Simulation summary

Formula  Space group  System  Functional  Remark  Carbon-13 contact hyperfine coupling [MHz]  b(¹³C) (where A∥ = a + 2b) [MHz]
4H-carborundum  P6_3mc  As_{Si}–O_{i} center, 4H polytype, charge 0, spin 1/2, on the quasi-cubic site of Si, about C1 symmetry, nucleus: C with 4 Si at 1.88 to 1.90 Å, 3.52 Å from the atom with the most spin  r2SCAN on HSE06 geometries  this charge is never the stable one; probably depends on the cell's size; in a test radical the isotropic part was over 25% off the all-electron value  33.4  0.25